crystal  space group  system  method  remark  result
strontium ruthenium silicide SrRuSi₂  P2₁/m, no. 11  (010) surface plane, 8.1 Å film  DFT-r2SCAN  -  surface energy 1.22 J m⁻²
NiAs-type scandium monotelluride  P6₃/mmc, no. 194  Mo_Sc defect, 1 in 24  DFT-r2SCAN  -  density of states N(E) averaged over approximately E_F ± 0.4 eV 0.751 states/eV per atom
ZrTaAlC  P63mc  (10-10) surface, 8.2 Å film  DFT-r2SCAN  -  average nearest-neighbor distance 2.322 Å; z_max − z_min of the slab's atomic positions 6.968 Å; shortest interatomic distance 2.121 Å
intermetallic ScHfAg(001) surface  Pnma, no. 62  12.0 Å film  HSE03  doubtful: it includes the strain energy of another functional's geometry  surface energy 2.17 J m⁻²
HfTi3Si2C6  P3m1  neutral C vacancy (site 4 of 6), 48-atom cell, from the pure elements  DFT-r2SCAN  -  formation enthalpy 2.30 eV
barium tin oxide BaSn₂O₃  Pnna, no. 52  neutral V_Sn defect, 24-atom cell  DFT-PBEsol  doubtful  total spin moment m_s of the cell 0.333 μ_B; maximum local spin moment 0.068 μ_B
SnSb2Te4  R-3m  Pt substituting for Sn, 1 in 4  rVV10  doubtful  total spin moment m_s of the cell 0.388 μ_B; maximum local spin moment 0.104 μ_B
SnAt2  P63mc  sheet, 1 layer  N12-SX  -  conduction band minimum below the vacuum level 3.43 eV